With r2SCAN+D3(BJ), we obtain for 3R-CCl$_2$Lu$_2$ (-1% [1$\bar{1}$00] uniaxial strain) (remark: doubtful) a m$_e$* of 0.49 mₑ.
Calculations on Mg2Pb3S3Se2 (Imm2) (at 4 GPa) with DFT-r2SCAN yield a m$_e$* of 0.29 mₑ.
With DFT-PBEsol, we obtain for Ag$_2$CdS$_2$Se$_2$Si (C2) ((001) plane strained biaxially by -0.8%) a m$_e$* of 0.12 mₑ.
Calculations on Ba2AuS2Br (R-3m) with DFT-r2SCAN yield a m$_e$* of 0.72 mₑ.
Calculations on Ge$_2$O$_6$TiZr (Pm) with DFT-PBEsol (remark: doubtful) yield a m$_e$* of 1.36 mₑ.
Calculations on Ni$_3$O$_7$Zn (R$\bar{3}$) with DFT-r2SCAN yield a m$_e$* of 1.50 mₑ.
Calculations on N (C2/m) (at 1 GPa) with GLLB-SC (remark: doubtful: the differences between the cells may be largely numerical noise or rounding) yield a m$_e$* of 1.81 mₑ.
Calculations on C$_4$O$_4$Os (Ibam) with rev-vdW-DF2 (remark: doubtful) yield a m$_e$* of 1.50 mₑ.